{"compound": "gaseous AlMe2(NH2)", "system": "name: amidodimethylaluminium", "method": "binary-encounter-Bethe (BEB) theory on G0W0 levels//ωB97X-D3(BJ)", "remark": "not checked against measurements", "70 eV total electron ionisation (EI) cross-section [Å²]": 12.6, "100 eV total electron ionisation (EI) cross-section [Å²]": 12.0, "200 eV total electron ionisation (EI) cross-section [Å²]": 9.31, "500 eV total electron ionisation (EI) cross-section [Å²]": 5.35, "1000 eV total electron ionisation (EI) cross-section [Å²]": 3.21}
{"compound": "gaseous WClBr2", "system": "name: dibromochlorotungsten", "method": "binary-encounter-Bethe (BEB) theory on G0W0 levels//ωB97X-D3(BJ)", "remark": "not checked against measurements", "70 eV total electron ionisation (EI) cross-section [Å²]": 17.3, "100 eV total electron ionisation (EI) cross-section [Å²]": 16.3, "200 eV total electron ionisation (EI) cross-section [Å²]": 12.4, "500 eV total electron ionisation (EI) cross-section [Å²]": 7.02, "1000 eV total electron ionisation (EI) cross-section [Å²]": 4.19}
{"compound": "gaseous IrF2", "system": "name: iridium difluoride", "method": "binary-encounter-Bethe (BEB) theory on G0W0 levels//ωB97X-D3(BJ)", "remark": "not checked against measurements", "70 eV total electron ionisation (EI) cross-section [Å²]": 8.24, "100 eV total electron ionisation (EI) cross-section [Å²]": 8.42, "200 eV total electron ionisation (EI) cross-section [Å²]": 7.29, "500 eV total electron ionisation (EI) cross-section [Å²]": 4.63, "1000 eV total electron ionisation (EI) cross-section [Å²]": 2.90}
{"compound": "gaseous GaHI", "system": "name: hydridoiodogallium", "method": "binary-encounter-Bethe (BEB) theory on G0W0 levels//ωB97X-D3(BJ)", "remark": "not checked against measurements", "70 eV total electron ionisation (EI) cross-section [Å²]": 9.48, "100 eV total electron ionisation (EI) cross-section [Å²]": 8.75, "200 eV total electron ionisation (EI) cross-section [Å²]": 6.60, "500 eV total electron ionisation (EI) cross-section [Å²]": 3.88, "1000 eV total electron ionisation (EI) cross-section [Å²]": 2.40}
{"compound": "gaseous S(OH)(OtBu)", "system": "name: (tert-butoxo)(hydroxo)sulfur", "method": "binary-encounter-Bethe (BEB) theory on Hartree-Fock orbitals with an ωB97M-V threshold", "remark": "not checked against measurements", "70 eV total electron ionisation (EI) cross-section [Å²]": 16.5, "100 eV total electron ionisation (EI) cross-section [Å²]": 16.3, "200 eV total electron ionisation (EI) cross-section [Å²]": 13.2, "500 eV total electron ionisation (EI) cross-section [Å²]": 7.89, "1000 eV total electron ionisation (EI) cross-section [Å²]": 4.81}
{"compound": "gaseous CoCl(CO)", "system": "name: carbonylchlorocobalt", "method": "binary-encounter-Bethe (BEB) theory on G0W0 levels//ωB97X-D3(BJ)", "remark": "not checked against measurements", "70 eV total electron ionisation (EI) cross-section [Å²]": 9.75, "100 eV total electron ionisation (EI) cross-section [Å²]": 9.97, "200 eV total electron ionisation (EI) cross-section [Å²]": 8.72, "500 eV total electron ionisation (EI) cross-section [Å²]": 5.64, "1000 eV total electron ionisation (EI) cross-section [Å²]": 3.58}
{"compound": "gaseous MoF(OH)", "system": "name: fluoro(hydroxo)molybdenum", "method": "binary-encounter-Bethe (BEB) theory on G0W0 levels//ωB97X-D3(BJ)", "remark": "not checked against measurements", "70 eV total electron ionisation (EI) cross-section [Å²]": 8.85, "100 eV total electron ionisation (EI) cross-section [Å²]": 8.90, "200 eV total electron ionisation (EI) cross-section [Å²]": 7.50, "500 eV total electron ionisation (EI) cross-section [Å²]": 4.65, "1000 eV total electron ionisation (EI) cross-section [Å²]": 2.88}
{"compound": "gaseous PBr", "system": "name: phosphorus monobromide", "method": "binary-encounter-Bethe (BEB) theory on G0W0 levels//ωB97X-D3(BJ)", "remark": "not checked against measurements", "70 eV total electron ionisation (EI) cross-section [Å²]": 8.08, "100 eV total electron ionisation (EI) cross-section [Å²]": 7.44, "200 eV total electron ionisation (EI) cross-section [Å²]": 5.44, "500 eV total electron ionisation (EI) cross-section [Å²]": 2.99, "1000 eV total electron ionisation (EI) cross-section [Å²]": 1.76}
{"compound": "gaseous RuI2", "system": "name: ruthenium diiodide", "method": "binary-encounter-Bethe (BEB) theory on G0W0 levels//ωB97X-D3(BJ)", "remark": "not checked against measurements", "70 eV total electron ionisation (EI) cross-section [Å²]": 16.7, "100 eV total electron ionisation (EI) cross-section [Å²]": 15.5, "200 eV total electron ionisation (EI) cross-section [Å²]": 11.6, "500 eV total electron ionisation (EI) cross-section [Å²]": 6.54, "1000 eV total electron ionisation (EI) cross-section [Å²]": 3.90}
{"compound": "gaseous IrI(CO)", "system": "name: carbonyliodoiridium", "method": "binary-encounter-Bethe (BEB) theory on G0W0 levels//ωB97X-D3(BJ)", "remark": "not checked against measurements; a ground state's spin is unsure", "70 eV total electron ionisation (EI) cross-section [Å²]": 14.9, "100 eV total electron ionisation (EI) cross-section [Å²]": 14.3, "200 eV total electron ionisation (EI) cross-section [Å²]": 11.1, "500 eV total electron ionisation (EI) cross-section [Å²]": 6.51, "1000 eV total electron ionisation (EI) cross-section [Å²]": 3.94}
{"compound": "gaseous AlMe(NCO)", "system": "name: (isocyanato)(methyl)aluminium", "method": "binary-encounter-Bethe (BEB) theory on G0W0 levels//ωB97X-D3(BJ)", "remark": "not checked against measurements", "70 eV total electron ionisation (EI) cross-section [Å²]": 11.0, "100 eV total electron ionisation (EI) cross-section [Å²]": 10.7, "200 eV total electron ionisation (EI) cross-section [Å²]": 8.54, "500 eV total electron ionisation (EI) cross-section [Å²]": 5.04, "1000 eV total electron ionisation (EI) cross-section [Å²]": 3.06}
{"compound": "gaseous SeMe(SH)", "system": "name: methyl(sulfanyl)selenium", "method": "binary-encounter-Bethe (BEB) theory on G0W0 levels//ωB97X-D3(BJ)", "remark": "not checked against measurements", "70 eV total electron ionisation (EI) cross-section [Å²]": 12.1, "100 eV total electron ionisation (EI) cross-section [Å²]": 11.3, "200 eV total electron ionisation (EI) cross-section [Å²]": 8.41, "500 eV total electron ionisation (EI) cross-section [Å²]": 4.70, "1000 eV total electron ionisation (EI) cross-section [Å²]": 2.79}